Computed values

Crystal & Space group & Method & Remark & net spin moment [μB per atom] \\
\hline
Ba2NiGe2 & P-1 & r2SCAN & - & 0.00 \\
Sr$_{3}$Ta$_{2}$O$_{8}$ & No. 15 & HSE06 & - & 0.00 \\
Ca$_{4}$Si$_{3}$B$_{18}$ & No. 119 & r2SCAN & - & 0.00 \\
Ti$_{3}$AlGeSi$_{4}$ & No. 141 & r2SCAN & - & 0.00 \\
AlGeTe & No. 166 & r2SCAN+rVV10 & - & 0.00 \\
Al$_{7}$Sb$_{5}$Te$_{3}$ & No. 160 & r2SCAN+rVV10 & - & 0.00 \\
Cu$_{27}$Pb$_{2}$Sn$_{24}$Bi$_{4}$ & No. 12 & r2SCAN & - & 0.00 \\
ZnAl$_{2}$As$_{2}$Te & No. 29 & r2SCAN & - & 0.00 \\
Ba$_{4}$Cu$_{3}$O$_{7}$ & No. 217 & r2SCAN+U & - & 0.00 \\
CaMgAsI & No. 166 & r2SCAN+rVV10 & - & 0.00 \\
AcSCl & No. 61 & r2SCAN+rVV10 & - & 0.00 \\
Cr7ThTiSn8As7O48 & C2 & r2SCAN+U & the magnetic order is undecided & 0.04 \\
BaTi$_{5}$O$_{11}$ & No. 14 & HSE06 & - & 0.00 \\
Ti$_{5}$Ta$_{2}$Si$_{2}$N$_{10}$ & No. 164 & PBEsol & - & 0.00 \\
half-Heusler MgNiSb & F-43m & r2SCAN+rVV10 & - & 0.00 \\
TiV2Tc3 & P-3m1 & r2SCAN & - & 0.00 \\
Ca$_{5}$As$_{2}$O$_{2}$ & No. 46 & r2SCAN & - & 0.00 \\
KSb(PO4)2 & R-3 & r2SCAN & - & 0.00 \\
Co$_{2}$ZrGe & No. 194 & r2SCAN & - & 0.00 \\
Ni$_{7}$Zn$_{6}$Ge$_{2}$ & No. 166 & r2SCAN & the magnetic order is undecided & 0.07 \\
RbGd$_{2}$AlTa$_{2}$O$_{10}$ & No. 15 & r2SCAN+rVV10 & - & 0.00 \\
Co$_{2}$Al$_{5}$ & No. 194 & r2SCAN & - & 0.00 \\
Se$_{3}$O$_{4}$ & No. 152 & r2SCAN & - & 0.00 \\
LiAl$_{2}$SbTe$_{2}$ & No. 119 & r2SCAN+D4 & - & 0.00 \\
MgTi4C3N2 & C2/m & r2SCAN & - & 0.00 \\
YSc$_{2}$O$_{4}$ & No. 63 & r2SCAN & - & 0.00 \\
MgIn2SnSb4 & P-42m & r2SCAN+rVV10 & - & 0.00 \\
Mg2Ni3Cu & R-3m & r2SCAN & - & 0.00 \\
Hf$_{2}$Zr$_{2}$N$_{5}$H & No. 5 & PBEsol & - & 0.00 \\
Sr$_{2}$Ga$_{2}$Ge$_{2}$O & No. 194 & r2SCAN+rVV10 & - & 0.00 \\
ordered Hf$_{7.5}$Ti$_{3.5}$W$_{0.5}$Mo$_{0.5}$O$_{24}$ & No. 35 & r2SCANh & the magnetic order is undecided & 0.03 \\
CsPt$_{2}$Zn$_{2}$ & No. 139 & r2SCAN+rVV10 & - & 0.00 \\